First-principles data

Ca3N2 (space group P-3m1) was studied in DFT (LDA), where its computed band gap equals 1.74 eV. As measured, Ca3N2 (α, anti-bixbyite, Ia-3) has a band gap of 1.55 eV.
Within DFT-PBEsol, the (11-20) surface of rhombohedral RuNi2Cu2 (space group R-3m) (film 5.1 angstroms in thickness) is found to have a computed band gap of 0.00 eV.
A (001) thin film of ZrTi3Nb3 (about 15 Å thick, orientation given in the ordered crystal's axes, with scandium in place of the outermost zirconium) was studied in optB88-vdW, where its computed band gap equals 0.00 eV.
chalcopyrite zinc germanium dinitride was studied in HSEsol, where its computed band gap equals 3.00 eV. In experiments on ZnGeN2 (Pna21), the band gap is 3.2 eV.
Within HSE12s, the (11-20) surface of ZrNbCAs (space group P-3m1) (6.7 Å film) is found to have a computed band gap of 0.00 eV.
Within PBEsol+D3(BJ), the (10-11) surface of rhombohedral Au3SnBi3 (space group R-3) (film 13.6 angstroms in thickness) is found to have a computed band gap of 0.00 eV.
The (100) surface of α-vanadia (space group Pmmn) (film 7.1 angstroms in thickness) was studied in DFT-HSE06, where its computed band gap equals 3.98 eV. As measured, bulk V2O5 (Pmmn) has a band gap of 2.3 eV.
The (010) surface of monoclinic CoCu5Al4 (space group C2/m) (film 7.9 angstroms in thickness) was studied in DFT-r2SCAN, where its computed band gap equals 0.00 eV.
A (001) thin film of Fe2AgS3 (thickness ≈ 11 Å, Se substituted for the outermost S) was studied in DFT-PBEsol (remark: doubtful), where its computed band gap equals 0.00 eV.
Within v2-sregTM, monoclinic CuI2Br (space group P21/m) is found to have a computed band gap of 0.60 eV.
Within sX-LDA, the (100) surface of orthorhombic Sr2HgAsSb (space group Cmc21) (film 6.9 angstroms in thickness) is found to have a computed band gap of 1.09 eV.
Within DFT-r2SCAN, rhombohedral Sr2Bi2NiTe2O12 (space group R-3) is found to have a computed band gap of 2.37 eV.
The (10-11) surface of rhombohedral Ta3C2 (space group R-3c) (film 4.5 angstroms in thickness) was studied in MS-B86bl, where its computed band gap equals 0.00 eV.
trigonal Ba2Zn2O2SeTe (space group P3m1) was studied in DFT-HSE06, where its computed band gap equals 1.93 eV.
The (100) surface of Cs2PbCl2At2 (space group I4/mmm) (14.1 Å film) was studied in DFT-PBEsol, where its computed band gap equals 2.25 eV.
Within DFT-HSE06, the (111) surface of L12 ScRh3 (film 9.0 angstroms in thickness) is found to have a computed band gap of 0.00 eV.
Within DFT (LDA), the (11-20) surface of rhombohedral TiCoSi4 (space group R-3m) (film 5.4 angstroms in thickness) is found to have a computed band gap of 0.00 eV.
Within DFT-r2SCAN, the (100) surface of tetragonal IrRh2Zn (space group I-4m2) (film 5.7 angstroms in thickness) is found to have a computed band gap of 0.00 eV.
The (100) surface of Fr2MgF4 (space group I4/mmm) (10.5 Å film) was studied in DFT-HSE06, where its computed band gap equals 5.69 eV.
Rh4InSn6 (space group I-42m) was studied in DFT-HSE06, where its computed band gap equals 0.00 eV.
Ti3VCo4 (space group P4/mmm) was studied in PBEsol+DMFT, where its computed band gap equals 0.00 eV.
Within DFT-HSE06, the (001) surface of orthorhombic TiV5W6 (space group Immm) (film 19.5 angstroms in thickness) is found to have a computed band gap of 0.00 eV.
The (100) surface of Sr2Ag2In (space group C2/c) (10.2 Å film) was studied in DFT-HSE06, where its computed band gap equals 0.00 eV.
A (11-20) thin film of Zr4CSb2As (~7 Å thick) was studied in DFT-HSE06, where its computed band gap equals 0.00 eV.